DFT results

| crystal | space group | case | functional | remark | result | lab value |
|---|---|---|---|---|---|---|
| hexagonal delafossite YCuO₂ | - | missing Y atom (V_Y) | r2SCAN with HSE06 band edges | further charges may be stable | zero phonon line (electron capture at charge -2) 2.35 eV; relaxation energy (electron capture at charge -2) 0.56 eV; mean phonon energy (electron capture at charge -2) 60 meV; lower bound on the Huang Rhys factor (electron capture at charge -2) 9.3; classical barrier to nonradiative capture (electron capture at charge -2) 1.42 eV; emission peak if radiative (electron capture at charge -2) 1.79 eV | - |
| (210) ordered Ga₀.₇₅Al₀.₂₅Sb surface | P4̄3m | terminated by half a layer of Ga, with 2 Sb beneath, from the bulk band edges | r2SCAN+rVV10 | - | ionization potential 4.61 eV | - |
| CsMgH₃ | R3̄m | Li interstitial defect (Liᵢ) | r2SCAN with HSE06 band edges | further charges may be stable | unpaired electrons (charge +1) 0.00; unpaired electrons (charge 0) 1 | - |
| ordered Sn₀.₅Ge₀.₅O₂ | Cmmm | Ge antisite on the Sn site (Ge_Sn), at the chemical potential limit most favorable to the defect | r2SCAN with HSE06 band edges | - | formation energy with Fermi level in mid gap -0.10 eV | - |
| (110) zincblende gallium(III) nitride surface | F4̄3m | GaN-terminated, with GaN beneath, from the bulk band edges | HSE06 hybrid DFT | - | ionization potential 6.52 eV | GaN (P63mc): ionisation energy = 7.5 eV (p-type; sum of electron affinity and band gap) |
| SrLaGaO4 | I4mm | Li on Sr's site | r2SCAN with HSE06 band edges | - | emission width at 300 K (electron capture at charge 0) 0.63 eV | - |
| ZnSeO₃ (zinc selenite) | Pnma | O-site S (S_O), position 8d, fractional coordinates 0.19, 0.08, 0.37, growth limit with the lowest E_form for this defect | r2SCAN with HSE06 band edges | further charges may be stable | formation energy with Fermi level in mid gap 4.09 eV | - |
| (011̄1) Ba₆Ru₃O₁₄ surface | P3 | Ba-terminated, with O beneath | r2SCAN meta-GGA | - | work function 1.94 eV | - |
| (201) Zr₂MoO₆ surface | P1̄ | Zr₂MoO₆-terminated, with Zr₂MoO₆ beneath | r2SCAN+U | - | outer atoms move out from slab middle (Zr) -0.10 Å; outer atoms move out from slab middle (Mo) -0.31 Å | - |
| BaZn(CO₃)F₂ | P6₃/m | missing Zn atom (V_Zn), at the chemical potential limit most favorable to the defect | r2SCAN with HSE06 band edges | - | formation energy with Fermi level in mid gap -0.06 eV | - |
| face-centered cubic palladium | - | neutral vacancy (V_Pd), Pd-rich | r2SCAN meta-GGA | - | unrelaxed formation energy 1.35 eV; change of net moment -0.4 μB | - |
| Cd₂ZnSe₃ | Imm2 | Se antisite on the Cd site (Se_Cd) | r2SCAN+rVV10 with HSE06 band edges | - | emission width at 300 K (electron capture at charge +1) 0.37 eV | - |
| (001) PbTe₃ surface | P4/mmm | terminated by 2 Te, with PbTe beneath | r2SCAN+rVV10 | - | work function 5.26 eV | - |
| Bi₄Ti₃O₁₂ (BIT) | Pc | Ti-site Al (Al_Ti), Wyckoff position 2a at (0.58, 0.25, 0.36), chemical potentials most favourable to the defect | r2SCAN with HSE06 band edges | further charges may be stable | formation energy with Fermi level in mid gap 0.06 eV | - |
| (100) Pb₉O₄Br₁₀ surface | P4/n | Br-terminated, with Br and Pb beneath, from the bulk band edges | HSE06 hybrid DFT | - | ionization potential 6.70 eV | - |
| (103) Ge₅AsTe₄ surface | I4/mmm | terminated by half a layer of Ge, with Te and Ge beneath | r2SCAN+rVV10 | - | outer atoms move out from slab middle (Ge) -0.56 Å | - |
| sulvanite Cu₃VS₄ | - | vanadium-site Si (Si_V), at the chemical potential limit most favorable to the defect | r2SCAN with HSE06 band edges | - | formation energy with Fermi level in mid gap 1.27 eV | - |
| ordered ZnSe₀.₇₅S₀.₂₅ | P4̄3m | missing S atom (V_S), at the chemical potential limit most favorable to the defect | r2SCAN with HSE06 band edges | further charges may be stable | formation energy with Fermi level at valence band top (charge +2) -0.85 eV; formation energy with Fermi level at valence band top (charge +1) 1.12 eV; formation energy with Fermi level at valence band top (charge 0) 2.14 eV; formation energy with Fermi level at valence band top (charge -1) 4.63 eV; formation energy with Fermi level at valence band top (charge -2) 6.94 eV; formation energy with Fermi level at valence band top (charge -3) 10.51 eV | - |
| low quartz (silicon dioxide) | - | C–Mg defect pair (C_Si–Mg_Si) | HSE06 hybrid DFT | C_Si–Mg_Si(+2) can rearrange into a lower defect; the host may rearrange around C_Si–Mg_Si(+2); C_Si–Mg_Si can rearrange into a lower defect; the host may rearrange around Mg_Si(+1); a lower state of Mg_Si(+1) may be missing | binding energy (positive if they attract) (C_Si(+1) + Mg_Si(+1) → C_Si–Mg_Si(+2)) 1.28 eV | - |
| (101) CaHf₂Rh₃ surface | P4/mmm | terminated by half a layer of CaRh, with Rh beneath | r2SCAN meta-GGA | - | surface energy 1.87 J/m² | - |
| pre-perovskite lead titanium oxide | - | - | r2SCAN meta-GGA | - | nearest neighbours (Ti–O) 1.77 Å; nearest neighbours (Pb–O) 2.23 Å | - |
| diamond-cubic germanium | - | substitutional S (S_Ge), at the chemical potential limit most favorable to the defect | r2SCAN with HSE06 band edges | further charges may be stable | formation energy with Fermi level in mid gap 2.14 eV | - |
| Ba5SnTe6 | C2/m | Sn on Te's site, site 4i at 0.26 0 0.74 | HSE06 hybrid DFT | further charges may be stable | transition level above valence band (+4/+2) 1.07 eV; transition level below conduction band (+4/+2) 1.23 eV; transition level above valence band (+2/0) 1.25 eV; transition level below conduction band (+2/0) 1.05 eV; transition level above valence band (0/-1) 1.40 eV; transition level below conduction band (0/-1) 0.90 eV | - |
| (111) C₂₄H₃₂CuN₄O₆ surface | P1̄ | H-terminated, with half a layer of H, C (out of CH), C (out of CH), H, half a layer of C, C, H, H (out of CH), H (out of CH), C, CO, half a layer of H and C₂H₃ON beneath, from the bulk band edges | HSE06 hybrid DFT | - | ionization potential 6.35 eV | - |
| ordered Ge₀.₅Si₀.₅S₂ | I4̄ | neutral missing Si atom (V_Si), Si-rich | r2SCAN meta-GGA | - | change of net moment 0.0 μB | - |
| Y8CoIn3 | P63mc | dilute Si solute | r2SCAN meta-GGA | it replaces Co | heat of solution at saturation 0.61 eV; change of volume 6.3 Å³ per solute atom | - |
| YMgInS₄ | Imma | missing S atom (V_S), 8h site at (0, 0.02, 0.25), under the most favorable growth conditions for the defect | r2SCAN with HSE06 band edges | further charges may be stable | formation energy with Fermi level at valence band top (charge +2) -1.48 eV; formation energy with Fermi level at valence band top (charge 0) 1.46 eV | - |
| GeSeS | P21/c | substitutional Dy impurity at the Ge site | r2SCAN+rVV10 with HSE06 band edges | - | unpaired electrons outside 4f shells (charge +3) 0.00; unpaired electrons outside 4f shells (charge +1) 0.00; unpaired electrons outside 4f shells (charge 0) 1; unpaired electrons outside 4f shells (charge -1) 0.00 | - |
| β-tellurium(IV) oxide | Pbca | Te-site Sn (Sn_Te) | r2SCAN+rVV10 with HSE06 band edges | further charges may be stable | transition level above valence band (0/-2) 2.31 eV; transition level below conduction band (0/-2) 0.99 eV | - |
| (100) ordered Mg₀.₈₇₅Cd₀.₀₆₂₅Zn₀.₀₆₂₅O surface | Pmmm | Mg₆CdZnO₈-terminated, with Mg₈O₈ beneath, from the bulk band edges | r2SCAN meta-GGA | - | ionization potential 3.91 eV | - |
| (011) ZnFeSnO₄ surface | Imma | terminated by half a layer of Sn, with Zn beneath | r2SCAN meta-GGA | - | moment within spheres of topmost atoms (Fe) 3.54 μB | - |
| Mg3As2 | Ia-3 | C on As's site, site 8a at 0 0 0 | r2SCAN with HSE06 band edges | further charges may be stable | transition level above valence band (0/-1) 0.25 eV; transition level below conduction band (0/-1) 1.80 eV | - |